{"formula": "monoclinic ZrHfSiGeO8", "sg": "Pm", "xc": "PBE", "density [g/cm³]": 5.950, "mean distance to the nearest neighbour [Å]": 1.798, "lattice constant a [Å]": 5.548, "lattice constant b [Å]": 3.698, "lattice constant c [Å]": 6.944, "β of the conventional cell [°]": 102.5}
{"formula": "KHg2", "sg": "Imma", "case": "(100) surface, 5.1 Å film", "xc": "PBEsol", "remark": "doubtful", "density of states within about 0.2 eV of the Fermi level [states/eV per atom]": 0.395}
{"formula": "monoclinic NaOH", "sg": "P2_1/m", "case": "neutral O self-interstitial, supercell of 24 atoms", "xc": "HSE06@PBE", "calculated widest gap near the Fermi level [eV]": 2.610, "calculated gap between filled and empty levels [eV]": 1.386, "net spin moment of the cell [μB]": 2, "largest spin moment on one atom [μB]": 0.649}
{"formula": "α-SnO", "sg": "P4/nmm", "case": "Sb-on-Sn substitution, sublattice concentration 1/16", "xc": "PET-OMat-S (machine-learned potential)", "remark": "doubtful: it includes the strain energy of another functional's geometry", "substitution energy [eV]": 1.0}
{"formula": "orthorhombic ordered Si0.5Ge0.5O2", "sg": "Cmmm", "case": "(100) slab, 9.2 Å thin film", "xc": "PBE", "ionization energy [eV]": 7.8}
{"formula": "tetragonal Al4CuRu", "sg": "I422", "xc": "PBEsol", "density of states within about 0.2 eV of the Fermi level [states/eV per atom]": 0.496}
{"formula": "Pd3Cu", "sg": "I4/mmm", "case": "(100) surface, 7.6 Å film", "xc": "LDA", "density of states within about 0.2 eV of the Fermi level [states/eV per atom]": 1.383}
{"formula": "Pt4Pd", "sg": "C2/m", "xc": "PBEsol", "density of states within about 0.2 eV of the Fermi level [states/eV per atom]": 1.818}
{"formula": "orthorhombic ordered Sc0.5Al0.5N", "sg": "Pna2_1", "case": "(010) slab, 6.8 Å thin film", "xc": "PBEsol", "electron affinity [eV]": 2.1}
{"formula": "MoN", "sg": "P63/mmc", "case": "(10-10) surface, 12.4 Å film", "xc": "PBE", "surface energy [J/m2]": 2.0}
{"formula": "H4CdZnO4", "sg": "P2/m", "xc": "rev-vdW-DF2", "mean electron mass [m_e]": 0.32}
{"formula": "hexagonal PdSe", "sg": "P6_3/mmc", "xc": "PBEsol", "energy of formation [eV/atom]": -0.3}